Simulation summary

compound  system  method  remark  log10 of the frequency factor for reaction of the adsorbed molecule in s⁻¹ at 250 °C  log k (base 10, k in s⁻¹) for the surface reaction from the adsorbed state at 250 °C
a-SiO₂ slab with 4.1 surface OH per nm²  reaction O-H* + Ru(cymene)(chd) → O-Ru(chd)(cymene·H)* (Ru(cymene)(chd) = (1,3-cyclohexadiene)(p-cymene)ruthenium) at a full inhibitor layer of bis(dimethylamino)dimethylsilane (bound by SiMe2(NMe2)2 + H* → SiC4H12N* + C2H7N; 2.1 per nm²), 1.45 nm² slab cell, gas phase at 10 Pa  transition-state theory on r²SCAN+rVV10  not checked against measurements; from a constrained structure, not a true saddle; one patch of a glass that a learned potential made; the slab has a lower form; with estimated vibrations  12.2  -7.7
Ru (0001), bare  reaction [C4H7O]* + Hf(NMe2)4 → NMe2* + [C4H7O]Hf(NMe2)3* (Hf(NMe2)4 = tetrakis(dimethylamido)hafnium) at a full inhibitor layer of butanal (bound by butanal → C4H7O* + ½ H2; 3.8 per nm²), 1.57 nm² slab cell, gas phase at 10 Pa  transition-state theory on r²SCAN+rVV10  not checked against measurements; from a constrained structure, not a true saddle; with estimated vibrations  8.6  -1.5
bare Cu(111)  reaction [C2H3O2]* + AlMe3 → Me* + [C2H3O2]AlMe2* (AlMe3 = trimethylaluminium) at a full inhibitor layer of acetic acid (bound by AcOH → C2H3O2* + ½ H2; 6.7 per nm²), less one molecule per cell,, 1.48 nm² cell, gas at 10 Pa  transition-state theory on r²SCAN+rVV10  not checked against measurements; with estimated vibrations  13.1  4.6
a-Al₂O₃ slab with 7.2 surface OH per nm²  reaction SiMe3Cl → SiMe3* + Cl* (SiMe3Cl = chlorotrimethylsilane), 1.11 nm² slab cell, gas phase at 10 Pa  transition-state theory on r²SCAN+rVV10  this method missed its lab check on sticking probabilities; one patch of a glass that a learned potential made; the slab has a lower form; with estimated vibrations  10.9  0.3
amorphous Si₃N₄ with 4.3 NH₂ and 4.3 NH per 100 Å² of surface  reaction [C4H10N]H* + Ru(EtCp)2 → [C4H10N]Ru(EtCp)* + EtCpH (Ru(EtCp)2 = bis(ethylcyclopentadienyl)ruthenium) at a full inhibitor layer of butylamine (bound by BuNH2 → C4H11N*; 1.7 per nm²), less one molecule per cell,, 1.16 nm² slab cell, gas phase at 10 Pa  transition-state theory on r²SCAN+rVV10  not checked against measurements; from a constrained structure, not a true saddle; its edge-sharing tetrahedra may be unusually reactive; one patch of a glass that a learned potential made; the slab has a lower form; with estimated vibrations  12.9  -32.8
Mo (110), bare  reaction Mo(PhEt)2 → Mo(PhEt)* + PhEt* (Mo(PhEt)2 = bis(ethylbenzene)molybdenum) at a full inhibitor layer of butanal (bound by butanal → C4H7O* + ½ H2; 5.9 per nm²), less one molecule per cell,, 1.54 nm² slab cell, gas phase at 10 Pa  transition-state theory on r²SCAN+rVV10  not checked against measurements; a structure isn't fully relaxed; from a constrained structure, not a true saddle; the inhibitors move aside, over an unknown barrier; with estimated vibrations  13.7  -63.4
a-HfO₂ slab with 6.7 surface OH per nm²  reaction HfCl4 → HfCl3* + Cl* at a full inhibitor layer of 2,2,6,6-tetramethyl-3,5-heptanedione (enol) (bound by Hthd + OH* → C11H19O2* + H2O; 1.7 per nm²), 1.19 nm² slab cell, gas phase at 10 Pa  transition-state theory on r²SCAN+rVV10  not checked against measurements; from a constrained structure, not a true saddle; one patch of a glass that a learned potential made; the top may be a constrained point on the way into the layer; with estimated vibrations  11.8  -0.3
W (110), bare  reaction Hf(NMe2)4 → Hf(NMe2)3* + NMe2* (Hf(NMe2)4 = tetrakis(dimethylamido)hafnium) at a full inhibitor layer of pyridine (bound by pyridine → C5H4N* + ½ H2; 4.7 per nm²), 1.48 nm² slab cell, gas phase at 10 Pa  transition-state theory on r²SCAN+rVV10  not checked against measurements; a higher saddle may lie on the way; an unconfirmed saddle; the inhibitors move aside, over an unknown barrier; with estimated vibrations  8.2  -20.8
clean (100)-oriented TiN surface  reaction [C6H5N]H* + Ru(EtCp)(dmpd) → [C6H5N]Ru(EtCp)* + Hdmpd (Ru(EtCp)(dmpd) = (2,4-dimethylpentadienyl)(ethylcyclopentadienyl)ruthenium) at a full inhibitor layer of aniline (bound by aniline → C6H6N* + ½ H2; 4.5 per nm²), 1.78 nm² slab cell, gas phase at 10 Pa  transition-state theory on r²SCAN+rVV10  not checked against measurements; from a constrained structure, not a true saddle; its electronic state is in doubt; with estimated vibrations  13.6  -54.5